DFT results

## MnAu3 (space group I4/mmm), (100) surface, 6.0 Å film
HSE06 hybrid DFT results
net magnetization: 1.18 μ_B/atom

## FeCN₂ (space group P6₃/mmc, #194), (112̄0) face, slab thickness = 4.6 Å
HISS results
remark: not the ground state
net magnetization: 1.00 μ_B/atom

## Ti4CoZn3 (space group P4/mmm), (110) surface, 6.4 Å film
DFT (PBEsol) results
net magnetization: 0.23 μ_B/atom

## Ba₂MoWO₆ (space group Fm3̄m, #225)
r2SCAN-L results
net magnetization: 0.20 μ_B/atom